Simulation summary

Sc8CoIn3 in P63mc
functional: DFT-r2SCAN
average Bader volume per Sc atom: 13.9 Å3
average Bader volume per Co atom: 34.0 Å3
average Bader volume per In atom: 39.8 Å3

Cu1 Ga3 Pd12 in P4/mmm
functional: DFT-r2SCAN
average imaginary part of the interband relative permittivity (800–2500 nm): 57

PdTe5 in P2/m
functional: DFT-HSE06
computed band-gap energy (incl. SOC): 0.00 eV

In3 Sn1 Y2 in Pmm2
functional: DFT-r2SCAN
zz component of the Sn electric-field-gradient tensor in its principal axis system: 3.82 ×10²¹ V/m²
EFG asymmetry parameter η at the Sn site: 0.35

La1 O4 V1 in I41/a
functional: r²SCAN + spin-orbit coupling
valence-band spin splitting: 0.00 meV
valence-band spin-splitting constant: 0.00 eV Å
spin-orbit-induced spin splitting in the conduction band: 0.00 meV
conduction-band spin-splitting coefficient α: 0.00 eV Å

Ba2BiRuO6 in P63/mmc
functional: r²SCAN shifted to the HSE06 gap
n(0): 2.53
clamped-ion dielectric permittivity ε(∞): 6.43
refractive index n (λ = 589 nm): 2.89
Δn(λ → ∞): 0.115
refractive-index anisotropy at 589 nm: 0.359
direct optical absorption onset E_onset at 1 μm⁻¹: 1.11 eV

Ir1 Nb4 Ti4 in I4/mmm
functional: DFT-r2SCAN
formation enthalpy: -0.23 eV per atom

Ba4 Bi8 Zn3 in P-4m2
functional: r²SCAN+rVV10
computed band-gap energy (incl. SOC): 0.00 eV